Calculated properties

With r2SCAN, we obtain for a Ga atom (neighbours O at 1.78, 1.82, 1.89 and 1.94 Å; nearest metal Ga at 2.66 Å; 3.71 Å from the defect) at an O vacancy (charge +2; the missing O was bonded to 2 In and 2 Ga; nearest metals Ga at 1.7 Å, Ga at 2.2 Å, In at 2.5 Å, In at 2.9 Å and Ga at 3.1 Å) in indium gallium oxide (amorphous, 1 In per 5 Ga) (remark: such values missed their lab check; a learned potential made the glass; includes a lasting rearrangement of the glass) a quadrupole coupling C_Q of ⁷¹Ga of -25.5 MHz and a field-gradient asymmetry η of 0.84.
Calculations on a Ga atom (bonded to 4 O at 1.81 to 1.85 Å) (the highest in coupling of 3 such) in gallium zinc oxide (amorphous, 5 Ga per 1 Zn) (undefected host, quenched structure no. 6) with HSE06 on r²SCAN geometries (remark: such values missed their lab check; a learned potential made the glass; the sign means little, as η is near 1) yield a quadrupole coupling C_Q of ⁷¹Ga of 14.6 MHz.
Calculations on a Ga atom (bonded to 4 O at 1.83 to 1.95 Å) in amorphous Ga-Zn oxide (Ga:Zn = 2:1) (defect-free, quenched sample 8) with r2SCAN (remark: such values missed their lab check; a learned potential made the glass) yield a quadrupole coupling C_Q of ⁷¹Ga of 25.7 MHz and a field-gradient asymmetry η of 0.67.
Calculations on a Ga atom (bonded to 4 O at 1.81 to 1.92 Å) (the lower in coupling of 2 such) in a-Ga<sub>2</sub>O<sub>3</sub> (undefected host, quenched structure no. 8) with HSE06 on r²SCAN geometries (remark: such values missed their lab check; a learned potential made the glass; the sign means little, as η is near 1) yield a quadrupole coupling C_Q of ⁷¹Ga of -18.6 MHz.
Calculations on a Ga atom (bonded to 5 O; 3.14 Å from the defect) at interstitial H (charge -1; as H on metal; nearest metals Zn at 1.8 Å, In at 1.9 Å, Ga at 2.9 Å, Zn at 2.9 Å and In at 3.1 Å) in amorphous InGaZnO_x (In/Ga/Zn molar ratio 1/4/1) with LAK on r²SCAN geometries (remark: such values missed their lab check; a learned potential made the glass; usually not the lowest form at this charge) yield a quadrupole coupling C_Q of ⁷¹Ga of 13.0 MHz.
With HSE06 on r²SCAN geometries, we obtain for a Ga atom (bonded to 4 O at 1.77 to 1.93 Å) in indium gallium oxide (amorphous, 1 In per 2 Ga) (undefected host, quenched structure no. 7) (remark: such values missed their lab check; a learned potential made the glass) a quadrupole coupling C_Q of ⁷¹Ga of -22.7 MHz.